sX-LDA run on rhombohedral In2Al3P4Sb (R3m, No. 160), (11-20) slab, 4.1 Å film finished: valence band maximum below the vacuum level = 6.0 eV